First-principles data

According to DFT-PBEsol, hexagonal SrLiAs [P-6m2] has a computed energy band gap of 0.6 eV. At the DFT-r2SCAN level, rhombohedral Ga₄BAs₅ [R3m] (-0.5% [11-20] uniaxial strain) shows a unit-cell edge length c of 47.90 Å, a crystallographic density D_x of 5.279 g/cc, an average nearest-neighbor distance of 2.331 Å, a shortest bond length from Ga to its first coordination sphere of 2.407 Å, a longest Ga–neighbour distance in the first coordination sphere of 2.450 Å and an average transverse strain of 0.111 %. At the r2SCAN+D3(BJ) level, gamma-gallium selenide [R3m] (remark: without LO-TO splitting) shows a maximum zone-center phonon frequency (no LO-TO splitting) of 310 cm-1. Experiment gives it a highest zone-centre phonon of 307.4 cm⁻¹ (γ, single crystal, 298 K, A1 mode, Raman scattering). According to SevenNet-l3i5 (machine-learned potential), trigonal Sc₃TiBi₂P₂ [P3m1] has an elastic stiffness coefficient c44 of 44.02 GPa, a Poisson's ratio (Voigt–Reuss–Hill average) of 0.327, a v_L (polycrystal) of 4.399 km s⁻¹, a transverse wave speed c_T in a polycrystalline solid of 2.229 km s⁻¹ and a Debye characteristic temperature from elastic data of 266.1 K. According to DFT-PBEsol, hexagonal Zr₃IrCuNiAl₃ [P-6] has a formation enthalpy of -0.7 eV atom⁻¹. According to DFT-PBEsol, cubic YMnF₆ [Fm-3m] (remark: doubtful: the cell is unstable against strain in DFT) has an elastic stiffness coefficient c11 of -287.8 GPa, an elastic stiffness coefficient c12 of 281.6 GPa and an elastic stiffness coefficient c44 of 15.20 GPa. At the DFT-HSE06 level, trigonal RbK₂Cl₃ [P-3m1] shows a computed energy band gap of 6.3 eV. According to DFT-HSE06, orthorhombic Y₂Pt₂In [Immm] has a DOS near E_F (about ±0.2 eV) of 0.419 states/eV per atom.